YZr2Zn9 in C2/m, Nb(Zr) defect, on 1 of 6 sublattice sites by PET-OMat-S (machine-learned potential) -> substitution energy 0.64 eV
HfTi3Ge2Si6 in C2, Al(Ge) defect (10-fold site), on 1 of 6 sublattice sites by SOGGA11 (remark: doubtful: it includes the strain energy of another functional's geometry) -> substitution energy 0.25 eV
ScPt6Al in P4/mmm, Ga(Pt) defect (next to 4 Al and 8 Pt), on 1 of 24 sublattice sites by hybrid DFT (HSE06) -> substitution energy -1.34 eV
Cu3Au-type PtCu3, Pb(Cu) defect, on 1 of 24 sublattice sites by DFT (r2SCAN) -> substitution energy 0.59 eV